According to WC, NbO$_8$Ru$_3$ (space group C2/m) (under 10 GPa) has an atomic volume of 10.4 Å³ per atom.

At the r²SCAN level, PdSeSnTe$_3$ (space group P3m1) shows an atomic volume of 27.0 Å³ per atom.

At the r²SCAN level, CrPd$_3$Rh$_5$ (space group Imm2) (remark: doubtful) shows a calculated VBM–CBM gap of 0.00 eV.

At the CHGNet 0.3.0 (machine-learned potential) level, C15 Ir$_2$La shows an incompressibility of 165 GPa.

According to r²SCAN, Sr2Ti2Sb2OF2 (space group I4/mmm) (+1% biaxial strain in the (001) plane) has a density of states N(E) averaged over approximately E$_F$ ± 0.2 eV of 0.412 states/eV per atom, an E$_{strain}$ of 1.904 meV/atom and a half-trace of the in-plane stress tensor (compression negative) of 1.630 GPa.

According to r2SCAN+rVV10, FeSi$_5$ (space group I4/mcm) (biaxially strained by -1% in the (001) plane) has an atomic volume of 12.7 Å³ per atom.

At the N12-SX level, Be2Ge2PSbAs2 (space group Pm) (P1 order with 50% unlike pairs) (remark: doubtful: it includes the strain energy of another functional's geometry) shows an energy relative to the C2 ordering of 65.35 meV/atom.

At the r²SCAN level, Fr2CuCl5 (space group P4/mmm) (+1.5% biaxial strain in the (001) plane) shows a density of states N(E) averaged over approximately E$_F$ ± 0.2 eV of 0.399 states/eV per atom, a degree of spin polarisation around E$_F$ of 63.34 %, an E$_{strain}$ of 0.475 meV/atom and a half-trace of the in-plane stress tensor (compression negative) of 0.261 GPa.

According to optB88-vdW, Bi$_2$NiRuZr$_2$ (space group I$\bar{4}$2d) has an atomic volume of 21.7 Å³ per atom.

According to r²SCAN, LiNi2As2 (space group I4/mmm) has an atomic volume of 15.1 Å³ per atom.

According to r2SCAN+D3(BJ), AlPbTe$_3$ (space group P$\bar{3}$1m) has a formation energy of -0.19 eV atom⁻¹.

According to CHGNet 0.3.0 (machine-learned potential), BaLaNiO$_6$P (space group Cm) has a wavenumber of the lowest-lying optical phonon at the Brillouin zone centre (negative if imaginary) of -54.71 cm^-1.

According to HLE17, Al$_3$Mn$_4$ (space group I4/mmm) has a calculated VBM–CBM gap of 0.00 eV.

According to SevenNet-0 (machine-learned potential), strontium yttrium ruthenate (space group C2/m) has a wavenumber of the lowest-lying optical phonon at the Brillouin zone centre (negative if imaginary) of 72.50 cm^-1.

At the r²SCAN level, AuGeInS$_4$ (space group I$\bar{4}$) shows a formation energy of -0.41 eV atom⁻¹.

At the HSE06 level, SrMgZnF6 (space group P312) shows a calculated min. direct gap of 7.811 eV.

At the Stillinger-Weber (force field) level, Cd$_4$S$_2$SeTe (space group P3m1) shows an elastic constant C$_{44}$ of 28.79 GPa, a ν$_H$ of 0.260, a speed of sound (longitudinal, polycrystalline) of 4.156 km s⁻¹, a polycrystalline transverse sound velocity of 2.367 km s⁻¹ and an elastic Debye temperature θ$_D$ of 259.1 K.

At the PET-OMat-S (machine-learned potential) level, Fe$_3$Ni$_4$Si (space group I4/mmm) shows a Voigt–Reuss–Hill shear modulus of 72.48 GPa, a modulus of elasticity (Hill average) of 191.9 GPa, an elastic constant C$_{11}$ of 218.4 GPa, an elastic constant C$_{12}$ of 154.6 GPa, an elastic constant C$_{13}$ of 155.5 GPa and an elastic constant C$_{33}$ of 274.3 GPa.

According to optPBE-vdW, AgScSrTe$_3$ (space group C2/m) has an atomic volume of 30.7 Å³ per atom.

According to rev-vdW-DF2, HfSe$_{10}$Sn$_4$ (space group P$\bar{3}$m1) (biaxially strained by +0.75% in the (0001) plane) has an electron effective mass m* of 0.38 m_0.

At the r²SCAN level, In$_4$Ni$_3$PdSr$_4$ (space group Pm) (biaxially strained by +1% in the (010) plane) shows an a-axis lattice constant of 7.602 Å, a unit-cell parameter b of 4.458 Å, a unit-cell edge length c of 8.463 Å, a crystal density of 6.323 g cm⁻³, an avg. NN distance r$_{NN}$ of 2.873 Å and a shortest center-to-vertex distance in the In coordination polyhedron of 2.711 Å.

According to PBEsol, AgAuBiNi (space group P3m1) (remark: without LO-TO splitting) has a highest optical phonon frequency at Γ of 212 cm^-1.

According to PBEsol, FeIrZn$_6$ (space group Pmm2) (remark: not the ground state; without LO-TO splitting) has a highest optical phonon frequency at Γ of 247 cm^-1.

At the SevenNet-0+D3(BJ) (machine-learned potential) level, Hf$_4$S$_5$Se$_5$Ti (space group P3m1) shows an incompressibility of 42 GPa.

According to r²SCAN, Cu$_3$FS$_3$Te (space group R3m) has a formation energy of -0.50 eV atom⁻¹.

According to HSE06+D3(BJ), C8H18N2O4 (space group C2/m) (at 3 GPa) has a calculated VBM–CBM gap of 6.69 eV.

At the optPBE-vdW level, La2Ir3CuAl4 (space group P-4m2) shows a density of states N(E) averaged over approximately E$_F$ ± 0.2 eV of 0.747 states/eV per atom.

At the HSEsol level, BGaN$_2$ (space group P3m1) shows a calculated VBM–CBM gap of 4.73 eV.

According to PET-OMat-S (machine-learned potential), S$_2$Sc$_2$Te (space group P$\bar{3}$m1) has an elastic constant C$_{44}$ of 35.84 GPa, a ν$_H$ of 0.354, a speed of sound (longitudinal, polycrystalline) of 4.832 km s⁻¹, a polycrystalline transverse sound velocity of 2.295 km s⁻¹ and an elastic Debye temperature θ$_D$ of 270.0 K.

At the LDA level, AlGaP$_2$ (space group P3m1) shows a directionally averaged hole effective mass (harmonic mean) of 0.321 m_0.

According to MACE-MPA-0 (machine-learned potential), GaIn$_3$O$_8$Sr$_2$ (space group R$\bar{3}$m) has an atomic volume of 15.1 Å³ per atom.

At the r²SCAN level, CrF$_6$Fr (space group R$\bar{3}$m) (non-spin-polarized) shows an E − E(FM start) of 411.1 meV per Cr atom.